{"compound": "diffusion of the Si self-interstitial along the coincidence interface of tetragonal WSi2(110) with Ta-terminated WC-type TaN(0001)", "system": "matched at 4:9 surface cells, rotated by 0.2°, TaN strained by 3.1% and 2.3%", "method": "r²SCAN", "remark": "this method missed its lab check; an idealized interface", "ΔE_m ([-111]) [eV]": 1.15, "in-plane diffusion barrier ⊥ [-111] [eV]": 1.15, "lowest-direction migration energy relative to bulk [eV]": 0.70, "migration barrier in the easiest direction minus the bulk's, plus the segregation energy [eV]": -2.71}
{"compound": "amorphous In-Ga-Zn oxide (In:Ga:Zn = 2:1:1)", "system": "O atom (neighbours Zn at 1.86 Å (which has 3 O), In at 2.19 Å (5 O), In at 2.28 Å (5 O), In at 2.47 Å (6 O); 3.86 Å from the defect) at an O vacancy (charge 0; the missing O was bonded to 3 In and 1 Ga; nearest metals In at 1.5 Å, In at 1.9 Å, Ga at 2.4 Å, In at 2.8 Å and Zn at 3.2 Å)", "method": "LAK on r²SCAN geometries", "remark": "such values missed their lab check; a learned potential made the glass; includes a lasting rearrangement of the glass", "nuclear quadrupole coupling constant C_Q of ¹⁷O [MHz]": -1.83, "EFG asymmetry parameter η": 0.76}
{"compound": "β-Si3N4(0001) with 6.0 NH2 and 6.0 NH per nm²", "system": "band of the scissor of NH2 bonded to Si (3 modes per cell) at the reacting site before the step N-H* + HfCp(NMe2)3 → N-Hf(C5H5)(NMe2)2* + HNMe2, 1.5 nm² cell", "method": "r²SCAN+rVV10", "remark": "not checked against measurements", "IR intensity per cell with the field normal to the surface [km/mol]": 92}
{"compound": "clean (0001) surface of Ru", "system": "reaction Me* + H* → CH4 (ligand's removal by adsorbed hydrogen; following CH4 → Me* + H*), 1.01 nm² cell", "method": "r²SCAN+rVV10", "remark": "not checked against measurements", "reaction energy to the separated products [eV]": 0.73, "pre-desorption reaction energy (to adsorbed products) [eV]": 0.54, "desorption energy of the volatile product [eV]": 0.19}
{"compound": "amorphous InGaZnO_x (In/Ga/Zn molar ratio 1/3/2)", "system": "O atom (bonded to 2 In and 1 Ga; to 3 In and 1 Ga without the defect; 2.39 Å from the defect) at an O vacancy (charge +2; the missing O was bonded to 2 In and 1 Zn; nearest metals In at 2.2 Å, In at 2.5 Å, Zn at 2.7 Å, Ga at 3.4 Å and Ga at 3.5 Å)", "method": "r²SCAN", "remark": "such values missed their lab check; a learned potential made the glass; includes a lasting rearrangement of the glass; the sign means little, as η is near 1", "nuclear quadrupole coupling constant C_Q of ¹⁷O [MHz]": 4.05, "EFG asymmetry parameter η": 0.90}
{"compound": "clean InP(001)-2×4 with mixed dimers", "system": "reaction Zn(CH3)2(g) → ZnCH3* + CH3* (dissociative adsorption; ZnCH3 goes to the P atom and CH3 to the In atom) at the two atoms of one dimer (bare In and bare P), 2.77 nm² cell", "method": "ωB97M-V//r²SCAN+rVV10", "remark": "not checked against measurements", "adsorption energy prior to reaction, negative for binding [eV]": -0.59, "energy change on going from the separated reactants to the product [eV]": -1.19}
{"compound": "NH3 adsorbed on a (111) rhodium surface already carrying 1.9 acetylacetonate groups per square nanometer", "system": "1.57 nm² cell, acac: acetylacetonate", "method": "optB88-vdW//rev-vdW-DF2", "remark": "the same calculation in rev-vdW-DF2 missed its lab check on clean surfaces; the clean surface's cell may differ in width", "change in adsorption energy relative to the clean surface (positive = weaker binding) [eV]": -0.16}
{"compound": "bare Si(100), with buckled dimers (p(2×2))", "system": "surface Si atom (bonded to 3 Si, and to Cl of the adsorbate; 0.3 Å below the adsorbate-free surface's top heavy atom) beside reacted Si2Cl6 (split into Cl5Si2 (on Si) and Cl (on Si)), coverage 0.85 per nm²", "method": "HSE06 ΔSCF on r²SCAN+rVV10 geometries", "remark": "its lab check passed, but had no case like this; other products may be lower", "Si 2p3/2 XPS binding energy referred to the vacuum level of the surface before adsorption and calibrated to a single measured peak [eV]": 105.20, "Si 2p3/2 binding energy shift relative to the substrate peak [eV]": 0.91}
{"compound": "ZnGaInO4", "space_group": "P2/m, No. 10", "system": "substitutional S impurity at the O site, with its cations ordered, on the O site with 1 Ga + 3 In neighbours at a mean 2.15 Å, net spin 1 μB at charge +5 and 0 μB at charge +4, in a metastable form at charge +4", "method": "DD-r²SCAN", "remark": "it has rearranged away from the named sites; one charge is never the lowest (negative U); an unsure charge correction", "(5+/4+) charge transition level above the VBM [eV]": 0.82, "(5+/4+) charge transition level below the CBM [eV]": 3.26}
{"compound": "gas-phase ion-pair formation e⁻ + SeH(NEtMe) → Se(NEtMe)⁺ + H⁻ + e⁻", "method": "B2GP-PLYP-D3(BJ)//ωB97X-D3(BJ)", "remark": "not checked against measurements", "thermochemical threshold at 0 K [eV]": 9.62}
{"compound": "gas-phase reaction AuCl(thf) → AuCl + THF", "system": "thf: tetrahydrofuran", "method": "r²SCAN-D4//PBE0-D3(BJ)", "remark": "this method missed its lab check", "bond dissociation energy at 298 K (as an enthalpy) [kJ mol⁻¹]": 145.6}
{"compound": "TiO2 with an amorphous structure", "system": "reaction Ti-O + NH3 → Ti-NH2 + H-O of one molecule with one Ti-O bond, at one 1.78 Å bond picked for a low transition state, with the attacked Ti bonded to 5 O, and the leaving O to 2 Ti at an angle of 131° to the bond", "method": "PBE0-D3(BJ) on r²SCAN+rVV10 geometries", "remark": "a learned potential made the glass; the attacked bond doesn't fully break", "calculated electronic gap of the cell at k = 0 in the transition state (TS) [eV]": 4.58, "calculated product-state energy gap of the cell at the Gamma point [eV]": 4.58}
{"compound": "gaseous WBr6", "system": "name: tungsten hexabromide", "method": "ωB97X-D3(BJ)", "net Hirshfeld charge on the W atom [e]": 0.45, "Hirshfeld charge q(Br) per atom [e]": -0.07}
{"compound": "monoclinic HfO2", "space_group": "P21/c", "system": "Re on Hf's site, net spin 2 μB at charge -1 and 3 μB at charge -2", "method": "HSE", "remark": "a lower electronic state was found; one charge is never the lowest (negative U); the spin is unsure; one vibration describes it poorly; the host also self-traps holes; such values missed their lab check", "full width at half maximum of the emission band at 0 K for hole capture at charge -2 [eV]": 0.42}
{"compound": "gas-phase reaction Al(CH3CH(CH2)CH3)2(Me-amd) → Al(CH3NC(CH2)NCH3)(CH3CH(CH2)CH3) + CH3CH(CH3)CH3", "system": "Me-amd: N,N'-dimethylacetamidinate", "method": "transition-state theory on r²SCAN-D4//PBE0-D3(BJ) with Lindemann falloff", "remark": "the same calculation in ωB97M-V missed its lab check on main-group rates", "log10 k (s⁻¹) at 300 °C in 100 Pa N2": -9.8}
{"compound": "amorphous In-Zn oxide (In:Zn = 1:3)", "system": "Zn atom (bonded to 5 O; 3.44 Å from the defect) at interstitial H (charge +1; as a hydroxyl; nearest metals Zn at 2.5 Å, Zn at 2.5 Å, Zn at 2.6 Å, Zn at 2.6 Å and Zn at 2.6 Å)", "method": "LAK on r²SCAN geometries", "remark": "such values missed their lab check; a learned potential made the glass; includes a lasting rearrangement of the glass", "zinc-67 quadrupolar coupling C_Q [MHz]": 19.0}
{"compound": "W2C", "space_group": "P-31m, No. 162", "system": "Ag diffusing by the vacancy mechanism, on W's site, paired with a vacancy of W", "method": "RPBE on r²SCAN geometries", "remark": "not checked against measurements", "E_b(solute–vacancy), with E_b > 0 for attraction [eV]": 0.38}
{"compound": "LiF(100) facet", "system": "reaction Li* + F* + SiBr4(g) → LiBr* + SiFBr3(g) at a top Li atom (originally bonded to 5 F), 1.18 nm² cell", "method": "RPBE//r²SCAN+rVV10", "remark": "not checked against measurements", "reaction energy for uptake of the ligand [eV]": 0.03}
{"compound": "gas-phase reaction NbCl4 → NbCl3 + Cl", "method": "CCSD(T)//PBE0-D3(BJ)", "remark": "not checked against measurements", "bond dissociation energy at 298 K (as an enthalpy) [kJ mol⁻¹]": 392.9}
{"compound": "dissociation of adsorbed cyclo[CH(SiCl2)CHCHCHCH] into adsorbed Cp and SiCl2 on the Si-terminated C49-TiSi2(021) surface (lattice parameters a < c < b)", "method": "RPBE//rev-vdW-DF2", "remark": "not checked against measurements", "surface reaction energy ΔE, each adsorbate in its own cell [eV]": -0.07}
{"compound": "Mn substituting for one Mo atom 0.7 Å beneath the stepped Mo(321) surface", "method": "rev-vdW-DF2", "Mn z-coordinate relative to the top atoms of the clean slab (positive towards vacuum) [Å]": -0.83, "Mn displacement from the ideal lattice site [Å]": 0.08, "shortest d(Mn–Mo) [Å]": 2.54, "Bader charge on Mn [e]": 0.04, "change in the slab's magnetic moment [μB]": 2.3, "greatest distance moved by a host atom [Å]": 0.05}
{"compound": "ZrAl", "space_group": "Cmcm", "system": "Al on Zr's site", "method": "r²SCAN", "ΔV_rel, 96-site supercell [Å^3]": -6.3}
{"compound": "gas-phase ion-pair formation e⁻ + GaH2(NHMe) → GaH(NHMe)⁺ + H⁻ + e⁻", "method": "r²SCAN-D4//ωB97X-D3(BJ)", "remark": "not checked against measurements", "thermochemical threshold at 0 K [eV]": 9.48}
{"compound": "Ni3B", "space_group": "Pnma, No. 62", "system": "r2SCAN structure, axes c < a < b", "method": "r²SCAN", "ballistic conductance per unit area across the (111) plane [×10¹⁵ S/m²]": 0.711}
{"compound": "Cu", "space_group": "Fm-3m, No. 225", "system": "W solute atom at the (111) surface, unreconstructed, with the A step (close-packed, with a square microfacet), on the vicinal (557) surface with terraces 12.4 Å wide, one W per 7.6 Å of step, with W as an adatom on the terrace, in an hcp hollow", "method": "GGA-PBEsol", "height relative to the unrelaxed terrace [Å]": 1.80, "minimum W-Cu distance [Å]": 2.41}
{"compound": "CH2-bridged OSG (SiCOH) with CH2 at 25% of the bridging sites (modeled as Si32C16O48H32)", "system": "one triplet O2 molecule", "method": "rev-vdW-DF2 on r²SCAN+rVV10 geometries", "remark": "not checked against measurements; the glass is a bond-switching model; the search can miss sites where the gas takes an electron or reacts", "median E_a for permeation (highest transition state on the easiest route through the glass vs. the free gas, n = 5 cells) [eV]": 0.55, "median percolation barrier for diffusion through 5 glass cells, each measured from its deepest site [eV]": 0.81}
{"compound": "gaseous Cu(CO)⁻", "system": "singlet, in loosely held pieces, anion of: carbonylcopper", "method": "ωB97X-D3(BJ)", "remark": "a ground state's spin is unsure", "net Hirshfeld charge on the Cu atom [e]": -0.89}
{"compound": "HfSiO4", "space_group": "I41/amd, No. 141", "system": "interstitial H atom complexed with an O-site vacancy, in its lowest form at each charge", "method": "HSE", "remark": "not checked against measurements", "lowest principal elastic dipole moment at charge -1 and E_F = E_v (positive sign: defect expands the lattice) [eV]": -8.6, "intermediate principal component of the defect elastic dipole in charge state -1, Fermi energy at the valence-band maximum, positive for a defect that expands the host [eV]": -0.9, "most positive principal value of the elastic dipole tensor for charge state -1, Fermi level pinned at the VBM (positive for an expansive defect) [eV]": 5.8}
{"compound": "the first transition state in the aqueous cleavage of the Ge-F bond of Ge(OH)3-F by H3PO4", "system": "3 further explicit waters, etchant at 1 mol/L, associative path; at this point: Ge-O forms and 2 H transfers", "method": "B3LYP-D4/C-PCM", "Ge-F bond distance (bond to the leaving group) [Å]": 1.788, "magnitude of the imaginary vibrational frequency [1/cm]": 76, "germanium–oxygen separation along the forming bond [Å]": 2.316, "angle of the bond being formed to the leaving-group bond [°]": 178}
{"compound": "Ga2Cl6 adsorbed on hydroxylated α-Al2O3(0001), with 15.3 bridging OH per nm²", "system": "coverage 0.73 per nm², reacted: split into 2 × GaCl3 (on O), 2 Ga-Cl bonds opened", "method": "r²SCAN+rVV10", "remark": "not checked against measurements; other products may be lower", "reactive adsorption energy E_ads vs. gas-phase adsorbate (more negative = stronger binding) [eV]": -2.73}
{"compound": "the gas-phase ligand exchange ScCp3 + Al(CH3)3 → Sc(CH3)Cp2 + Al(CH3)2Cp", "method": "PBE0-D3(BJ)//ωB97X-D3(BJ)", "remark": "not checked against measurements", "enthalpy of reaction at 298 K [kJ mol⁻¹]": 48.4}
{"compound": "third transition state in the aqueous cleavage of the Si-O bond of Si(OH)3-OSiH3 (a cluster model of SiO2) by water (helped by H2SO4)", "system": "3 further explicit waters, etchant at 1 mol/L, its parts already together, associative path; at this point: Si-O breaks", "method": "B3LYP-D4/C-PCM", "Si-O bond distance (bond to the leaving group) [Å]": 2.162, "magnitude of the imaginary vibrational frequency [1/cm]": 105}